Simulation summary

Formula & Case & Method & Y-F distance [Å] & Y-Cl distance (center to ligand) [Å] & Cl-Y-Cl angle [degrees] & Cl-Y-F angle [degrees] \\
\hline
gaseous YFCl2 & name: dichlorofluoroyttrium & ωB97X-D3(BJ) & 1.979 & 2.448 & 122 & 119 \\